Calculated properties

Co3Si [P63/mmc], indium incorporated on the cobalt sublattice (In_Co), substituted fraction x = 1/18 by vdW-DF3-opt2 => D(E) averaged from about 0.4 eV below to about 0.4 eV above EF 1.266 states/eV per atom
BaIn2S2Se2 [Cccm], neutral Ba-on-In antisite, 28-atom cell by r²SCAN => net spin magnetic moment per cell 1 μB, maximum atom-resolved spin moment 0.180 μB
RbCuFCl2 [I4/mcm], (100)-oriented surface, thickness t = 10.9 Å by GGA-PBEsol (remark: doubtful: the k-mesh, or the interpolation on it, may be too coarse) => D(E) averaged from about 0.2 eV below to about 0.2 eV above EF 0.215 states/eV per atom
YLuO3 [R-3], (0001)-oriented surface, thickness t = 19.8 Å by HISS => theoretical band gap 4.05 eV
HfPt3Se5Te3 [P3m1], arsenic incorporated on the tellurium sublattice (As_Te) (site 2 of 3), substituted fraction x = 1/9 by r2SCAN+D3(BJ) => substitutional energy 0.58 eV
PtTa2Se6, sheet by GGA-PBEsol => D(E) averaged from about 0.4 eV below to about 0.4 eV above EF 0.192 states/eV per atom
Mg3Y2CuAu [Amm2] by r2SCAN+rVV10 => V/N 23.0 Å^3/atom
V4Pd5 [I4/mmm] by HSE => theoretical band gap 0.00 eV
chalcopyrite CdGeP2 [I-42d], Nb substituting for Ge, 1 in 8 by r²SCAN => theoretical HOMO-LUMO energy gap ΔEHL 0.253 eV
Ag4Hg2Sn2Se3S5 [P1] by HSE (remark: doubtful: it includes the strain energy of another functional's geometry) => Ag2HgSnSe4–Ag2HgSnS4 mixing energy (Pmn21 endmembers as reference) 1.338 meV/atom
InAl4As2Sb3 [Cm], (010)-oriented surface, thickness t = 4.3 Å by HSE => valence band maximum below the vacuum level 5.63 eV
Mg2Hg4MnZnTe8 [I-42m] by HSE => maximum atom-resolved spin moment 4.640 μB, MgHg2ZnTe4–MgHg2MnTe4 mixing energy (P-4m2 endmembers as reference) -0.919 meV/atom
CdHg2STe2 [Imm2] by GGA-PBEsol => bulk modulus B 47 GPa
Ge4C [C2/m] by GGA-PBEsol => separation of the closest pair of atoms 1.996 Å
K5LiSb2 [R-3m] by r²SCAN => a-axis length 5.988 Å, unit-cell edge length c 29.27 Å, D_calc 2.444 g/cm^3, average nearest-neighbour interatomic distance 3.250 Å, separation of the closest pair of atoms 2.630 Å
half-Heusler ZrPdGe, (110)-oriented surface, thickness t = 4.3 Å by HSE => E_vac − E_CBM 3.50 eV
Ag2GeS2Se [Cmc21], (100) surface, 5.9 Å film by HSE12s => theoretical band gap 2.61 eV
AgAu7Sn8Sb8 [P1] by GGA-PBEsol (remark: doubtful: the cell and its end members may not have kept one structure) => AuSnSb–AgSnSb mixing energy (Pbca endmembers as reference) 3.528 meV/atom
NiAs-type titanium(II) selenide, tungsten incorporated on the titanium sublattice (W_Ti), substituted fraction x = 1/18 by r2SCAN+SOC => D(E) averaged from about 0.4 eV below to about 0.4 eV above EF 0.675 states/eV per atom
TiVO4 [P21/m] by HISS => theoretical band gap 4.02 eV
Ti2Fe [I4/mmm], (110)-oriented surface, thickness t = 8.3 Å by r²SCAN => work function φ 4.12 eV
MnB2SnO6 [R-3], neutral Sn-on-Mn antisite, 40-atom cell by GGA-PBEsol => net spin magnetic moment per cell 15 μB, maximum atom-resolved spin moment 4.332 μB
HfZrIr6 [P4/mmm] by HSE => D(E) averaged from about 0.4 eV below to about 0.4 eV above EF 0.507 states/eV per atom
Mg3HgTe2Se2 [Cmm2] by PBEsol+D3 => Mg3HgTe4–Mg3HgSe4 mixing energy (P-43m endmembers as reference) 12.84 meV/atom